Computed values

Within r2SCAN meta-GGA, triclinic K4CaP14 [P1] is found to have a formation enthalpy of -0.47 eV/atom.
rhombohedral Li2CN2 [R-3] was studied in r2SCAN meta-GGA, where its ε(0) equals 3.9.
Within r²SCAN+rVV10, a (0001) slab of trigonal BiNi2Te3 [P-3m1] (no spin) is found to have a work function of 4.36 eV.
tetragonal NiNbSbO6 [P4_2nm] was studied in Meep, on r²SCAN+U with the gap of HSE06, where its extinction ratio of the wire-grid polarizer at 193 nm equals 35.9 dB and its wire-grid pass-axis transmission (193 nm) equals 28 %.
Within r2SCAN meta-GGA, a (100) slab of tetragonal PrRu4B4 [P4_2/n] is found to have a surface formation energy of 2.29 J m-2.
orthorhombic CuBeSi3 [Pmm2] (no spin) was studied in r2SCAN meta-GGA, where its formation enthalpy equals 0.03 eV/atom.
monoclinic Na7BiMg2HgTeO12 [C2] was studied in r2SCAN meta-GGA, where its crystal density equals 5.39 g/cc, its energy above the convex hull of competing phases equals 24 meV atom⁻¹ and its E_coh per atom equals 3.82 eV/atom.
monoclinic DyBiSbAsSe6 [P2_1/m] was studied in r²SCAN+rVV10, where its formation enthalpy equals -0.72 eV/atom.
Within r2SCAN meta-GGA, rhombohedral ScInTe2 [R-3m] is found to have a crystal density of 5.59 g/cc, an E_coh per atom of 3.73 eV/atom and a Fermi-level density of states of 0.104 per eV per atom.
The (211) surface of HgSnAs2 [I-42d] was studied in r2SCAN meta-GGA, where its surface formation energy equals 0.45 J m-2.
hexagonal CrMnSi4 [P6_222] was studied in r2SCAN meta-GGA, where its crystal density equals 5.23 g/cc, its energy above the convex hull of competing phases equals 86 meV atom⁻¹, its E_coh per atom equals 4.40 eV/atom and its Fermi-level density of states equals 0.20 per eV per atom.
orthorhombic La4Ga6O15 [Ima2] was studied in HSE06 hybrid DFT, where its calculated smallest valence-to-conduction band separation at the same k-point equals 4.73 eV.
orthorhombic SrIn4O6 [Cmcm] was studied in r2SCAN meta-GGA, where its crystal density equals 6.75 g/cc, its energy above the convex hull of competing phases equals 262 meV atom⁻¹, its E_coh per atom equals 4.31 eV/atom and its Fermi-level density of states equals 0.20 per eV per atom.
A (110) slab of monoclinic (ClF2)(PF6) [C2/c] was studied in r²SCAN+rVV10, where its surface formation energy equals 0.14 J m-2.
A (01-12) slab of rhombohedral ordered In0.25Al0.75As [R3m] was studied in r²SCAN+rVV10, where its surface formation energy equals 1.09 J m-2.
Within r2SCAN meta-GGA, CaPr2Y2Zn3 [P4/mmm] is found to have a modulus of rigidity (G) of 23 GPa and a modulus of elasticity of 58 GPa.
orthorhombic CsGaSb4 [Pnma] (temperature: 300) was studied in Boltzmann equation in r²SCAN+rVV10, where its average κ_L at 300 K (BTE, r2SCAN) equals 1.69 W/(m·K), its smallest principal value of the lattice thermal conductivity tensor at 300 K from the Boltzmann transport equation with r²SCAN equals 0.76 W/(m·K), its κ_L anisotropy (max/min) at 300 K from the r²SCAN phonon BTE equals 4.56, its mean relative spectral width of the phonon modes at 300 K from Boltzmann transport theory at the r²SCAN level equals 0.98 % and its relative coherence contribution to the lattice thermal conductivity at 300 K (BTE, r2SCAN) equals 4.38 %.
Within r2SCAN meta-GGA, orthorhombic RuSi [Pnma] is found to have a net spin moment of 0.00 μB per atom.
rhombohedral GaSbI6 [R-3] was studied in r2SCAN meta-GGA, where its main component V_zz of the gallium EFG tensor equals 18.70 10²¹ V/m², its η_Q(Ga) equals 0.00, its pure quadrupole resonance frequency of ⁶⁹Ga equals 38.67 MHz and its Ga-69 QCC equals 77.34 MHz.
orthorhombic Pr2MgSn4 [Pnma] (wavelength: 633, thickness: 10) was studied in DFT (PBEsol), where its b* value equals 2, its C* value in CIELAB colour space equals 2, its α_sol (flat surface) equals 38 %, its visible light transmittance of a film 10 nm thick equals 19 %, its width of the photon-energy interval showing hyperbolic behaviour equals 0.00 eV and its reflectivity difference ΔR between polarisations at λ = 633 nm equals 5 points.
cubic LiPtSe [F-43m] was studied in r²SCAN+rVV10, where its modulus of rigidity (G) equals 12 GPa and its modulus of elasticity equals 35 GPa.
Within r2SCAN meta-GGA, rhombohedral InNbO3 [R3m] is found to have a high-frequency dielectric constant of 7.45, a frequency of the lowest Γ-point optical mode of 86 cm⁻¹, a wavenumber of the highest vibrational mode at the Brillouin zone center with TO–LO splitting of 705 cm⁻¹ and an average frequency of the IR-active modes of 109 cm⁻¹.
tetragonal Sn3O4 [P4_2/mbc] (temperature: 900, bands: hse06, carriers: holes, doping: 19) was studied in strained cells' stresses (r²SCAN), where its longitudinal modulus used as AMSET input equals 91 GPa.
Na4RuSi [P4/nmm] was studied in r2SCAN meta-GGA, where its principal plasma energy ratio ħω_p,mid/ħω_p,max equals 1, its α_sol (flat surface) equals 30 %, its visible light transmittance of a film 10 nm thick equals 70 %, its Q_LSP (−ε′/ε″) at 633 nm equals 2.02, its 633 nm reflectivity equals 70 % and its reflectivity difference ΔR between polarisations at λ = 633 nm equals 13 points.